Relaxed structures from a DFT study of B on Al's site next to Y on Al's site in AlN (P63mc)

They can include metastable forms and reference structures, such as a clean host or a free molecule. Learned potentials proposed many of the starting structures, and made any amorphous part.

A periodic cell (Al148BN150Y, charge +1, net moment 1 μB), relaxed in DD-r2SCAN (23.6% exact exchange):
300
Lattice="15.468 0 0 -7.734 13.3956 0 0 0 14.8518" pbc="T T T"
Al -0.005 1.772 0.008
Al 1.547 4.465 0
Al 3.103 7.155 0.008
Al 7.751 9.813 0
Al 4.659 9.871 0.011
Al 6.155 12.462 0.011
N -0.03 1.738 1.903
N 3.08 1.788 1.89
N 6.169 1.796 1.888
N 9.236 1.825 1.855
N 12.393 1.789 1.865
N -1.536 4.462 1.883
N 1.545 4.466 1.893
N 4.632 4.476 1.89
N 7.718 4.478 1.88
N 10.832 4.457 1.888
N -3.083 7.138 1.888
N 0.008 7.136 1.883
N 6.187 7.15 1.882
N 9.291 7.133 1.887
N 3.12 7.194 1.903
N -4.626 9.82 1.887
N -1.538 9.824 1.888
N 1.553 9.805 1.865
N 7.773 9.8 1.894
N 4.74 9.999 1.945
N 6.085 12.328 1.945
N -6.192 12.5 1.882
N -3.113 12.509 1.88
N -0.057 12.522 1.855
N 2.845 12.646 1.885
Al 13.881 0.835 2.481
Al 1.544 0.886 2.479
Al 4.628 0.897 2.473
Al 7.713 0.905 2.465
Al 10.806 1.054 2.451
Al -0.003 3.555 2.471
Al 3.091 3.573 2.474
Al 6.178 3.58 2.473
Al 9.262 3.605 2.472
Al 12.392 3.585 2.47
Al -1.536 6.245 2.472
Al 10.84 6.245 2.474
Al 1.56 6.262 2.471
Al 4.645 6.257 2.479
Al 7.74 6.252 2.473
Al -3.082 8.923 2.474
Al -0.003 8.909 2.47
Al 6.255 8.901 2.484
Al 9.318 8.909 2.479
Al 3.124 8.994 2.481
Al 1.397 11.548 2.451
Al -4.638 11.604 2.473
Al -1.584 11.609 2.472
Al 7.793 11.565 2.484
B 5.188 11.293 2.611
N 4.997 11.403 4.049
N 10.827 1.135 4.293
N 1.337 11.489 4.293
N 1.548 0.887 4.368
N 4.635 0.894 4.365
N 7.735 0.892 4.361
N 13.904 0.866 4.366
N 0.004 3.563 4.363
N 3.094 3.572 4.365
N 6.183 3.576 4.365
N 9.261 3.615 4.361
N 12.401 3.614 4.359
N -1.539 6.247 4.362
N 7.746 6.245 4.362
N 1.556 6.252 4.363
N 4.646 6.252 4.368
N 10.838 6.251 4.363
N -3.088 8.921 4.363
N -0.023 8.886 4.359
N 6.256 8.863 4.362
N 9.311 8.913 4.366
N 3.109 8.958 4.366
N -4.629 11.602 4.362
N -1.594 11.604 4.361
N 7.826 11.583 4.363
Y 3.192 12.446 4.793
Al 0.003 1.781 4.947
Al 6.18 1.79 4.949
Al 1.551 4.463 4.948
Al 10.831 4.472 4.947
Al -3.085 7.139 4.95
Al 3.099 7.144 4.947
Al 4.725 9.728 4.919
Al -1.551 9.816 4.947
Al 6.311 12.477 4.919
Al 3.093 1.79 4.953
Al 9.254 1.847 4.954
Al 12.394 1.857 4.956
Al -1.53 4.477 4.955
Al 4.636 4.463 4.953
Al 7.724 4.475 4.957
Al -0.002 7.123 4.955
Al 6.209 7.105 4.964
Al 9.294 7.132 4.953
Al -4.623 9.818 4.953
Al 1.495 9.771 4.956
Al 7.78 9.797 4.958
Al -6.142 12.503 4.964
Al -3.107 12.506 4.957
Al -0.067 12.495 4.954
N -0.005 1.778 6.837
N 3.09 1.787 6.843
N 6.185 1.787 6.84
N 9.279 1.79 6.844
N 12.374 1.787 6.842
N -1.541 4.463 6.845
N 1.547 4.465 6.84
N 4.638 4.467 6.843
N 7.73 4.468 6.846
N 10.831 4.462 6.84
N -3.088 7.141 6.841
N 0.004 7.14 6.845
N 6.189 7.142 6.849
N 9.284 7.14 6.844
N 3.098 7.153 6.837
N -4.635 9.822 6.844
N -1.542 9.822 6.84
N 1.546 9.823 6.842
N 4.653 9.843 6.803
N 7.744 9.818 6.843
N -6.184 12.502 6.849
N -3.098 12.504 6.846
N -0.004 12.502 6.844
N 6.176 12.482 6.803
N 3.102 12.498 6.996
Al 1.547 0.893 7.431
Al 4.638 0.895 7.428
Al 7.731 0.895 7.429
Al 13.917 0.885 7.419
Al 0.002 3.568 7.428
Al 3.092 3.573 7.428
Al 6.184 3.573 7.428
Al 9.28 3.578 7.431
Al 12.378 3.576 7.434
Al -1.543 6.249 7.431
Al 10.833 6.249 7.427
Al 1.551 6.251 7.428
Al 4.64 6.251 7.431
Al 7.738 6.251 7.436
Al -3.089 8.926 7.427
Al -0.002 8.925 7.434
Al 3.098 8.938 7.419
Al 6.197 8.928 7.427
Al 9.292 8.924 7.432
Al -4.638 11.606 7.436
Al -1.553 11.607 7.431
Al 7.741 11.602 7.427
Al 10.824 0.91 7.466
Al 1.531 11.604 7.466
Al 4.657 11.6 7.49
N 1.543 0.892 9.321
N 4.636 0.894 9.317
N 7.731 0.894 9.32
N 10.826 0.912 9.348
N 13.919 0.883 9.313
N 0.002 3.567 9.319
N 3.092 3.573 9.318
N 6.184 3.575 9.317
N 9.278 3.578 9.319
N 12.378 3.571 9.322
N -1.543 6.249 9.32
N 1.552 6.252 9.319
N 4.64 6.255 9.321
N 7.734 6.255 9.322
N 10.83 6.25 9.316
N -3.092 8.928 9.316
N 0.003 8.927 9.322
N 3.101 8.937 9.313
N 6.186 8.932 9.316
N 9.282 8.93 9.321
N -4.644 11.607 9.322
N -1.553 11.608 9.319
N 1.53 11.601 9.348
N 7.731 11.609 9.316
N 4.657 11.6 9.358
Al -0.003 1.783 9.905
Al 3.09 1.787 9.903
Al 6.181 1.789 9.899
Al 9.272 1.795 9.91
Al 12.381 1.789 9.915
Al -1.543 4.464 9.904
Al 1.547 4.465 9.905
Al 4.637 4.467 9.903
Al 7.73 4.468 9.901
Al 10.829 4.466 9.902
Al -3.091 7.143 9.901
Al 0.002 7.141 9.904
Al 3.095 7.149 9.905
Al 6.187 7.145 9.905
Al 9.284 7.143 9.903
Al -4.637 9.821 9.903
Al -1.547 9.822 9.902
Al 1.548 9.816 9.915
Al 4.645 9.815 9.924
Al 7.736 9.822 9.905
Al -6.188 12.502 9.905
Al -3.098 12.504 9.901
Al -0.013 12.505 9.91
Al 3.087 12.506 9.891
Al 6.197 12.503 9.924
N -0.007 1.781 11.8
N 3.087 1.787 11.793
N 6.177 1.792 11.788
N 9.271 1.794 11.797
N 12.382 1.783 11.807
N -1.543 4.463 11.794
N 1.545 4.466 11.797
N 4.636 4.47 11.793
N 7.728 4.47 11.791
N 10.829 4.465 11.79
N -3.091 7.142 11.792
N 0.003 7.142 11.794
N 9.284 7.143 11.792
N 3.094 7.153 11.8
N 6.186 7.152 11.798
N -4.638 9.821 11.792
N -1.546 9.822 11.79
N 1.553 9.818 11.807
N 4.642 9.824 11.81
N 7.734 9.823 11.799
N -6.194 12.5 11.798
N -3.101 12.505 11.791
N -0.012 12.507 11.797
N 3.084 12.508 11.791
N 6.187 12.5 11.81
Al 1.544 0.892 12.377
Al 4.634 0.895 12.373
Al 7.721 0.9 12.368
Al 10.82 0.901 12.364
Al 13.923 0.885 12.396
Al 0 3.568 12.38
Al 3.092 3.573 12.377
Al 6.182 3.576 12.373
Al 9.277 3.583 12.37
Al 12.376 3.576 12.374
Al -1.544 6.25 12.374
Al 1.55 6.252 12.38
Al 4.639 6.254 12.377
Al 7.734 6.255 12.373
Al 10.831 6.251 12.375
Al -3.092 8.927 12.375
Al -0.002 8.927 12.374
Al 3.101 8.933 12.396
Al 6.189 8.933 12.388
Al 9.286 8.927 12.374
Al -4.644 11.607 12.373
Al -1.558 11.607 12.37
Al 1.536 11.612 12.364
Al 4.628 11.617 12.367
Al 7.732 11.606 12.388
N 1.541 0.89 14.269
N 4.632 0.895 14.264
N 7.718 0.902 14.255
N 10.814 0.908 14.261
N 13.917 0.86 14.3
N 0.001 3.56 14.275
N 3.092 3.573 14.268
N 6.181 3.578 14.264
N 9.275 3.589 14.257
N 12.377 3.572 14.264
N -1.541 6.248 14.264
N 10.833 6.25 14.266
N 1.558 6.256 14.275
N 4.64 6.257 14.269
N 7.733 6.26 14.264
N -3.09 8.926 14.266
N 0.001 8.928 14.264
N 6.185 8.945 14.286
N 9.288 8.926 14.265
N 3.12 8.95 14.3
N -4.649 11.605 14.264
N -1.564 11.606 14.257
N 1.527 11.613 14.261
N 4.605 11.63 14.265
N 7.721 11.603 14.286
Al 3.087 1.787 14.849
Al 6.173 1.794 14.847
Al 9.257 1.806 14.822
Al 12.375 1.789 14.832
Al -1.543 4.464 14.847
Al 4.636 4.47 14.849
Al 7.726 4.474 14.842
Al 10.828 4.465 14.846
Al -3.088 7.141 14.848
Al 0.003 7.141 14.847
Al 6.187 7.147 14.843
Al 9.287 7.14 14.847
Al -4.633 9.82 14.847
Al -1.547 9.823 14.846
Al 1.544 9.821 14.832
Al -6.19 12.501 14.843
Al -3.105 12.505 14.842
Al -0.029 12.513 14.822
Al 3.062 12.52 14.813

A periodic cell (Al148BN150Y), relaxed in DD-r2SCAN (23.6% exact exchange):
300
Lattice="15.468 0 0 -7.734 13.3956 0 0 0 14.8518" pbc="T T T"
Al -0.01 1.77 0.01
Al 3.085 1.787 -0.001
Al 1.544 4.466 0.002
Al 4.635 4.471 -0.001
Al 3.101 7.16 0.01
Al 7.747 9.815 0.003
Al 4.657 9.876 0.019
Al 6.149 12.461 0.019
Al 3.078 12.511 0.122
N -0.035 1.738 1.904
N 3.075 1.789 1.891
N 6.161 1.8 1.888
N 9.223 1.843 1.857
N 12.383 1.791 1.865
N -1.542 4.462 1.884
N 1.541 4.468 1.894
N 4.628 4.479 1.891
N 7.715 4.484 1.881
N 10.828 4.462 1.888
N -3.086 7.139 1.889
N 0.005 7.141 1.884
N 9.29 7.134 1.888
N 3.117 7.198 1.903
N 6.186 7.153 1.883
N -4.628 9.82 1.888
N -1.544 9.824 1.888
N 1.546 9.813 1.865
N 7.774 9.8 1.894
N 4.743 9.987 1.945
N 6.097 12.331 1.945
N -6.196 12.499 1.883
N -3.12 12.509 1.881
N -0.079 12.524 1.857
N 2.968 12.575 2.002
Al 10.782 0.978 2.413
Al 1.45 11.606 2.413
Al 13.863 0.827 2.475
Al 1.537 0.885 2.478
Al 4.626 0.896 2.472
Al 7.715 0.903 2.459
Al -0.01 3.553 2.47
Al 3.087 3.575 2.474
Al 6.177 3.582 2.472
Al 9.261 3.599 2.473
Al 12.38 3.573 2.47
Al -1.538 6.246 2.472
Al 10.838 6.244 2.475
Al 1.557 6.268 2.47
Al 4.642 6.263 2.478
Al 7.736 6.255 2.474
Al -3.083 8.924 2.475
Al 0.002 8.924 2.47
Al 6.245 8.912 2.486
Al 9.314 8.911 2.48
Al 3.121 9.013 2.475
Al -4.643 11.605 2.474
Al -1.581 11.612 2.473
Al 7.779 11.568 2.486
B 5.127 11.328 2.598
N 5.032 11.383 4.061
N 10.82 1.163 4.279
N 1.309 11.48 4.279
N 1.547 0.888 4.369
N 4.631 0.896 4.366
N 7.728 0.896 4.359
N 13.901 0.862 4.364
N 0.002 3.563 4.363
N 3.091 3.573 4.365
N 6.179 3.578 4.366
N 9.256 3.624 4.363
N 12.402 3.619 4.359
N -1.54 6.247 4.363
N 7.745 6.244 4.364
N 1.555 6.253 4.363
N 4.644 6.253 4.369
N 10.837 6.252 4.365
N -3.09 8.921 4.365
N -0.028 8.883 4.359
N 6.262 8.855 4.366
N 9.312 8.912 4.368
N 3.11 8.962 4.364
N -4.629 11.602 4.364
N -1.605 11.604 4.363
N 7.837 11.582 4.366
Y 3.192 12.445 4.644
Al -0.004 1.779 4.944
Al 6.18 1.79 4.946
Al 9.255 1.847 4.942
Al 12.383 1.854 4.944
Al 1.548 4.464 4.947
Al 10.829 4.47 4.945
Al -3.086 7.139 4.949
Al 3.097 7.151 4.944
Al 4.732 9.732 4.917
Al -1.551 9.819 4.945
Al 1.492 9.781 4.944
Al -0.067 12.493 4.942
Al 6.312 12.469 4.917
Al 3.09 1.791 4.952
Al -1.533 4.477 4.954
Al 4.633 4.465 4.952
Al 7.722 4.475 4.957
Al -0.004 7.125 4.954
Al 6.209 7.104 4.964
Al 9.293 7.132 4.953
Al -4.624 9.818 4.953
Al 7.779 9.797 4.956
Al -6.142 12.503 4.964
Al -3.109 12.507 4.957
N -0.005 1.778 6.836
N 3.089 1.788 6.843
N 6.182 1.788 6.839
N 9.275 1.792 6.837
N 12.377 1.789 6.834
N -1.542 4.464 6.846
N 1.545 4.465 6.84
N 4.636 4.467 6.843
N 7.729 4.468 6.848
N 10.83 4.462 6.841
N -3.088 7.141 6.842
N 0.003 7.14 6.846
N 9.284 7.139 6.845
N 3.097 7.151 6.836
N -4.634 9.822 6.845
N -1.543 9.822 6.841
N 1.544 9.819 6.834
N 4.657 9.834 6.804
N 7.746 9.816 6.844
N -3.099 12.505 6.848
N -0.008 12.504 6.837
N 6.186 12.482 6.804
N 6.19 7.138 6.851
N -6.181 12.503 6.851
N 3.107 12.494 6.924
Al 1.545 0.893 7.43
Al 4.637 0.895 7.427
Al 7.732 0.893 7.422
Al 10.825 0.893 7.429
Al 13.914 0.883 7.413
Al 0 3.567 7.426
Al 3.091 3.573 7.428
Al 6.183 3.573 7.427
Al 9.28 3.574 7.427
Al 12.377 3.572 7.43
Al -1.543 6.249 7.431
Al 7.738 6.249 7.436
Al 10.833 6.247 7.426
Al 1.551 6.252 7.426
Al 4.638 6.252 7.43
Al -3.088 8.927 7.426
Al 0.001 8.928 7.43
Al 3.098 8.941 7.413
Al 6.197 8.928 7.426
Al 9.291 8.924 7.431
Al -4.637 11.606 7.436
Al -1.549 11.609 7.428
Al 1.545 11.611 7.429
Al 7.741 11.602 7.426
Al 4.646 11.606 7.456
N 1.542 0.892 9.321
N 4.635 0.895 9.317
N 7.732 0.894 9.317
N 10.826 0.905 9.323
N 13.918 0.883 9.309
N 0.001 3.567 9.318
N 3.091 3.573 9.319
N 6.182 3.574 9.317
N 9.278 3.575 9.318
N 12.377 3.569 9.321
N -1.544 6.249 9.32
N 10.83 6.25 9.316
N 1.551 6.252 9.318
N 4.638 6.254 9.321
N 7.734 6.254 9.323
N -3.091 8.928 9.316
N 0.004 8.929 9.321
N 3.1 8.938 9.309
N 6.187 8.932 9.316
N 9.282 8.929 9.321
N -4.643 11.607 9.324
N -1.551 11.609 9.318
N 1.535 11.604 9.323
N 4.653 11.602 9.335
N 7.732 11.608 9.316
Al -0.007 1.781 9.904
Al 3.09 1.787 9.903
Al 6.184 1.787 9.898
Al 9.279 1.788 9.905
Al 12.373 1.782 9.909
Al -1.545 4.463 9.903
Al 1.545 4.465 9.904
Al 4.637 4.467 9.903
Al 7.731 4.465 9.901
Al 10.828 4.463 9.9
Al -3.091 7.142 9.901
Al 0.003 7.143 9.903
Al 6.186 7.146 9.904
Al 9.284 7.142 9.903
Al 3.094 7.152 9.904
Al -4.637 9.821 9.903
Al -1.545 9.823 9.9
Al 1.55 9.826 9.909
Al 4.643 9.822 9.916
Al 7.735 9.822 9.905
Al -6.19 12.501 9.905
Al -3.096 12.504 9.901
Al -0.003 12.502 9.905
Al 3.088 12.505 9.884
Al 6.189 12.5 9.917
N -0.009 1.78 11.798
N 3.086 1.788 11.793
N 6.178 1.79 11.787
N 9.277 1.788 11.796
N 12.375 1.778 11.805
N -1.545 4.462 11.793
N 1.543 4.467 11.797
N 4.635 4.47 11.793
N 7.728 4.469 11.789
N 10.829 4.465 11.788
N -3.091 7.143 11.791
N 0.003 7.144 11.793
N 9.283 7.143 11.792
N 3.093 7.154 11.798
N 6.185 7.151 11.797
N -4.639 9.821 11.792
N -1.547 9.822 11.788
N 1.553 9.826 11.805
N 4.642 9.828 11.804
N 7.734 9.823 11.798
N -6.195 12.5 11.797
N -3.1 12.505 11.789
N -0.004 12.503 11.796
N 3.085 12.507 11.779
N 6.183 12.498 11.804
Al 1.542 0.892 12.378
Al 4.635 0.895 12.374
Al 7.725 0.897 12.369
Al 10.82 0.885 12.391
Al 13.918 0.882 12.395
Al -0.002 3.568 12.381
Al 3.09 3.573 12.378
Al 6.182 3.575 12.374
Al 9.278 3.577 12.37
Al 12.373 3.57 12.374
Al -1.545 6.249 12.375
Al 10.83 6.249 12.375
Al 1.549 6.254 12.381
Al 4.638 6.255 12.378
Al 7.733 6.254 12.373
Al -3.091 8.928 12.375
Al 0.001 8.932 12.374
Al 3.101 8.938 12.395
Al 6.185 8.936 12.387
Al 9.284 8.928 12.375
Al -4.643 11.608 12.374
Al -1.553 11.609 12.37
Al 1.55 11.62 12.391
Al 4.62 11.621 12.385
Al 7.727 11.607 12.387
N 1.54 0.891 14.269
N 4.629 0.896 14.264
N 7.715 0.903 14.252
N 10.815 0.892 14.286
N 13.916 0.861 14.296
N -0.001 3.56 14.275
N 3.089 3.574 14.269
N 6.179 3.579 14.264
N 9.274 3.587 14.254
N 12.375 3.571 14.261
N -1.542 6.248 14.264
N 10.832 6.25 14.265
N 1.556 6.257 14.275
N 4.638 6.258 14.269
N 7.732 6.26 14.263
N -3.09 8.927 14.265
N 0 8.93 14.261
N 3.118 8.95 14.296
N 6.184 8.944 14.283
N 9.287 8.926 14.265
N -4.65 11.606 14.263
N -1.564 11.607 14.254
N 1.541 11.62 14.286
N 4.604 11.63 14.271
N 7.72 11.604 14.283
Al 6.174 1.793 14.849
Al 9.258 1.8 14.834
Al 12.369 1.784 14.841
Al -1.548 4.462 14.849
Al 7.727 4.472 14.845
Al 10.826 4.462 14.848
Al -3.089 7.141 14.85
Al 0.002 7.146 14.849
Al 6.185 7.15 14.845
Al 9.286 7.14 14.848
Al -4.635 9.821 14.848
Al -1.546 9.826 14.848
Al 1.545 9.828 14.841
Al -6.193 12.5 14.845
Al -3.104 12.504 14.845
Al -0.024 12.514 14.834

A periodic cell (Al148BN150Y, charge -1, net moment 1 μB), relaxed in DD-r2SCAN (23.6% exact exchange):
300
Lattice="15.468 0 0 -7.734 13.3956 0 0 0 14.8518" pbc="T T T"
Al -0.014 1.768 0.014
Al 3.08 1.784 0.005
Al 6.171 1.795 0
Al 1.543 4.467 0.005
Al 4.634 4.477 0.005
Al 3.102 7.165 0.014
Al 6.187 7.167 0.01
Al 4.651 9.877 0.039
Al -6.208 12.49 0.01
Al 6.146 12.466 0.039
Al 3.07 12.515 0.14
N 7.836 9.764 1.842
N -0.038 1.744 1.905
N 3.067 1.786 1.895
N 6.154 1.805 1.889
N 12.378 1.802 1.863
N 9.203 1.869 1.852
N -1.541 4.463 1.884
N 1.54 4.469 1.895
N 4.626 4.487 1.895
N 7.708 4.497 1.882
N 10.829 4.463 1.888
N -3.082 7.137 1.889
N 0.004 7.139 1.884
N 9.302 7.123 1.887
N 3.111 7.197 1.905
N 6.193 7.178 1.895
N -4.612 9.815 1.887
N -1.545 9.822 1.888
N 1.535 9.812 1.863
N 4.715 9.943 1.93
N 6.12 12.377 1.93
N -6.214 12.48 1.895
N -3.134 12.508 1.882
N -0.111 12.527 1.852
N 2.877 12.627 1.992
Al 10.766 1.004 2.404
Al 1.419 11.607 2.404
Al 13.857 0.813 2.472
Al 1.523 0.867 2.478
Al 4.619 0.895 2.472
Al 7.711 0.905 2.454
Al -0.01 3.55 2.471
Al 3.086 3.576 2.474
Al 6.174 3.589 2.472
Al 9.253 3.614 2.474
Al 12.381 3.573 2.472
Al -1.535 6.244 2.473
Al 10.842 6.241 2.476
Al 1.561 6.27 2.471
Al 4.651 6.284 2.478
Al 7.731 6.273 2.474
Al -3.079 8.922 2.476
Al 0.002 8.923 2.472
Al 9.33 8.901 2.473
Al 3.13 9.025 2.472
Al 6.258 8.992 2.501
Al 7.715 11.516 2.501
Al -4.661 11.601 2.474
Al -1.598 11.611 2.474
B 5.375 11.185 2.675
N 5.024 11.387 4.143
N 10.822 1.188 4.271
N 1.288 11.466 4.271
N 1.548 0.889 4.372
N 4.63 0.896 4.368
N 7.728 0.896 4.356
N 13.902 0.862 4.37
N 0.003 3.563 4.366
N 3.091 3.573 4.366
N 6.179 3.578 4.368
N 9.253 3.63 4.364
N 12.405 3.624 4.361
N -1.539 6.246 4.365
N 7.747 6.244 4.367
N 1.555 6.252 4.366
N 4.644 6.252 4.372
N 10.839 6.252 4.367
N 6.264 8.846 4.391
N -3.089 8.919 4.367
N -0.03 8.877 4.361
N 9.313 8.911 4.367
N 3.11 8.962 4.37
N -4.628 11.601 4.367
N -1.611 11.604 4.364
N 7.845 11.584 4.391
Y 3.185 12.449 4.572
Al -0.008 1.774 4.942
Al 6.18 1.789 4.943
Al 9.257 1.85 4.938
Al 12.387 1.853 4.94
Al 1.548 4.464 4.946
Al 10.83 4.469 4.944
Al -3.084 7.138 4.949
Al 3.1 7.156 4.942
Al 4.738 9.74 4.937
Al -1.549 9.819 4.944
Al 1.494 9.778 4.94
Al -0.068 12.49 4.938
Al 6.308 12.458 4.937
Al 3.088 1.791 4.95
Al -1.53 4.477 4.954
Al 4.633 4.467 4.95
Al 7.721 4.479 4.957
Al -0.002 7.123 4.954
Al 6.209 7.105 4.965
Al 9.292 7.134 4.951
Al -4.627 9.818 4.951
Al 7.77 9.802 4.96
Al -6.143 12.502 4.965
Al -3.112 12.506 4.957
N -0.002 1.781 6.837
N 3.091 1.789 6.843
N 6.183 1.788 6.838
N 9.275 1.792 6.835
N 12.379 1.791 6.834
N -1.54 4.465 6.847
N 1.546 4.465 6.841
N 4.636 4.465 6.843
N 7.729 4.465 6.849
N 10.83 4.461 6.841
N -3.087 7.14 6.843
N 0.003 7.138 6.847
N 3.097 7.148 6.837
N 9.286 7.137 6.846
N -4.632 9.821 6.846
N -1.543 9.822 6.841
N 1.544 9.816 6.834
N 4.657 9.822 6.826
N -3.097 12.506 6.849
N -0.009 12.504 6.835
N 6.196 12.488 6.826
N 6.191 7.131 6.857
N 7.749 9.814 6.854
N -6.174 12.505 6.857
N 3.108 12.493 6.895
Al 1.546 0.894 7.429
Al 4.638 0.895 7.426
Al 7.734 0.893 7.418
Al 10.827 0.885 7.413
Al 13.916 0.884 7.414
Al 0.002 3.566 7.426
Al 3.092 3.573 7.428
Al 6.183 3.572 7.426
Al 9.28 3.572 7.425
Al 12.377 3.57 7.428
Al -1.542 6.248 7.431
Al 7.739 6.247 7.435
Al 10.834 6.246 7.423
Al 1.552 6.252 7.426
Al 4.639 6.251 7.429
Al -3.086 8.927 7.424
Al 0.003 8.928 7.428
Al 3.098 8.938 7.414
Al 6.198 8.924 7.427
Al 9.292 8.923 7.431
Al -4.635 11.607 7.435
Al -1.547 11.609 7.425
Al 1.553 11.613 7.413
Al 4.645 11.606 7.44
Al 7.745 11.602 7.427
N 1.544 0.894 9.321
N 4.636 0.895 9.317
N 7.731 0.894 9.314
N 10.826 0.903 9.314
N 13.919 0.887 9.311
N 0.002 3.568 9.319
N 3.091 3.573 9.32
N 6.182 3.574 9.317
N 9.279 3.574 9.317
N 12.377 3.569 9.319
N -1.543 6.248 9.321
N 10.832 6.249 9.314
N 1.551 6.251 9.319
N 4.638 6.253 9.321
N 7.735 6.252 9.322
N -3.089 8.927 9.314
N 0.003 8.928 9.319
N 3.097 8.935 9.311
N 6.189 8.929 9.318
N 9.286 8.927 9.321
N -4.64 11.607 9.322
N -1.55 11.609 9.317
N 1.537 11.605 9.314
N 4.65 11.604 9.326
N 7.735 11.608 9.318
Al -0.006 1.781 9.904
Al 3.089 1.787 9.905
Al 6.184 1.787 9.898
Al 9.281 1.786 9.9
Al 12.372 1.78 9.905
Al -1.545 4.461 9.902
Al 1.546 4.465 9.906
Al 4.637 4.468 9.905
Al 7.731 4.465 9.901
Al 10.829 4.462 9.898
Al -3.09 7.142 9.9
Al 0.004 7.143 9.902
Al 6.187 7.146 9.903
Al 9.285 7.14 9.9
Al 3.095 7.151 9.904
Al -4.635 9.821 9.9
Al -1.544 9.823 9.898
Al 1.55 9.828 9.905
Al 4.643 9.825 9.909
Al 7.736 9.822 9.902
Al -6.189 12.501 9.903
Al -3.096 12.504 9.901
Al 0 12.501 9.9
Al 3.09 12.504 9.881
Al 6.187 12.499 9.909
N -0.008 1.781 11.797
N 3.085 1.788 11.795
N 6.177 1.791 11.786
N 9.276 1.789 11.792
N 12.373 1.779 11.799
N -1.545 4.462 11.792
N 1.544 4.466 11.798
N 4.634 4.471 11.795
N 7.727 4.47 11.789
N 10.829 4.464 11.785
N -3.091 7.142 11.789
N 0.003 7.143 11.792
N 9.284 7.139 11.786
N 3.094 7.153 11.797
N 6.185 7.151 11.793
N -4.634 9.823 11.786
N -1.546 9.822 11.785
N 1.551 9.828 11.799
N 4.64 9.832 11.796
N 7.736 9.822 11.791
N -6.194 12.501 11.793
N -3.101 12.505 11.789
N -0.005 12.504 11.792
N 3.084 12.508 11.776
N 6.179 12.498 11.796
Al 1.54 0.889 12.383
Al 4.634 0.895 12.377
Al 7.725 0.898 12.368
Al 10.819 0.884 12.392
Al 13.916 0.88 12.392
Al -0.002 3.566 12.383
Al 3.09 3.573 12.382
Al 6.182 3.576 12.377
Al 9.277 3.578 12.369
Al 12.373 3.568 12.373
Al -1.544 6.249 12.375
Al 10.83 6.248 12.375
Al 1.551 6.255 12.383
Al 4.64 6.259 12.383
Al 7.732 6.257 12.376
Al -3.09 8.928 12.375
Al 0.002 8.933 12.373
Al 3.102 8.94 12.392
Al 6.183 8.939 12.384
Al 9.287 8.926 12.364
Al -4.647 11.608 12.376
Al -1.554 11.609 12.369
Al 1.55 11.62 12.392
Al 4.618 11.622 12.393
Al 7.724 11.608 12.384
N 7.711 0.905 14.25
N 9.301 8.918 14.243
N 1.537 0.886 14.273
N 4.627 0.896 14.265
N 10.811 0.899 14.283
N 13.916 0.867 14.284
N 0 3.561 14.274
N 3.09 3.574 14.272
N 6.178 3.582 14.265
N 9.272 3.593 14.251
N 12.375 3.573 14.258
N -1.541 6.247 14.263
N 10.835 6.248 14.262
N 1.556 6.256 14.274
N 4.641 6.262 14.273
N 7.73 6.266 14.263
N -3.087 8.925 14.262
N -0.001 8.929 14.258
N 3.113 8.947 14.284
N 6.183 8.949 14.269
N -4.655 11.605 14.263
N -1.57 11.606 14.251
N 1.533 11.62 14.283
N 4.597 11.634 14.276
N 7.715 11.603 14.269
Al 9.255 1.804 14.834
Al 12.37 1.783 14.841
Al -1.548 4.461 14.85
Al 7.725 4.48 14.848
Al 10.826 4.462 14.848
Al -3.088 7.14 14.849
Al 0.003 7.146 14.85
Al 9.288 7.141 14.848
Al -4.635 9.818 14.848
Al -1.545 9.826 14.848
Al 1.547 9.828 14.841
Al 7.758 9.809 14.835
Al -3.111 12.502 14.848
Al -0.029 12.515 14.834
